Computed values

transition-state theory on rev-vdW-DF2//r2SCAN+rVV10 run on bare (100) face of TiN, reaction [C6H4N3]* + Mo(CO)6 → [C6H4N3]Mo(CO)5* + CO at a full inhibitor layer of benzotriazole (bound by benzotriazole → C6H4N3* + ½ H2; 5.0 per nm²), less one molecule per cell,, surface cell area 1.78 nm², p = 10 Pa (remark: not checked against measurements; from a constrained structure, not a true saddle; with estimated vibrations) finished: common logarithm of the forward reaction rate coefficient (per second, from the adsorbed state) at 250 °C = -33.1
r2SCAN+rVV10 run on amorphous HfO2 with 6.7 OH/nm², tetrakis(tert-butoxo)hafnium adsorbed on a full inhibitor layer of ethanol (bound by EtOH + OH* → C2H5O* + H2O; 5.9 per nm²), less one molecule per cell,, in-plane cell area 1.19 nm² (remark: crowded by its periodic images; one patch of a glass that a learned potential made) finished: shortest distance from the molecule's H to the surface's Hf = 3.40 Å, height of the precursor's Hf relative to the undisturbed layer's topmost non-H atom = 1.3 Å
HSE06-D3(BJ)//r2SCAN+rVV10 run on amorphous SiO2 with 4.1 OH/nm², reaction O-H* + Ru(EtCp)(NC4H4) → O-Ru(EtCp)* + pyrrole (Ru(EtCp)(NC4H4) = (ethylcyclopentadienyl)(pyrrolyl)ruthenium) at a full inhibitor layer of (dimethylamino)trimethylsilane (bound by SiMe3(NMe2) + H* → SiC3H9* + C2H7N; 2.8 per nm²), less one molecule per cell,, in-plane cell area 1.45 nm² (remark: not checked against measurements; one patch of a glass that a learned potential made; the slab has a lower form) finished: reaction energy from the separated reactants to the adsorbed products = -0.03 eV, ΔE, separated reactants → separated products = 1.06 eV
transition-state theory on optB88-vdW//r2SCAN+rVV10 run on bare W(110) slab, tetrakis(dimethylamido)hafnium adsorbed on a full inhibitor layer of 1-octanethiol (bound by OctSH → C8H17S* + ½ H2; 6.1 per nm²), less one molecule per cell,, in-plane cell area 1.48 nm² (remark: not checked against measurements; with estimated vibrations) finished: common logarithm of k_des in s⁻¹ for the molecularly adsorbed species leaving intact at 150 °C = 10.9, common logarithm of k_des in s⁻¹ for the molecularly adsorbed species leaving intact at 250 °C = 12.5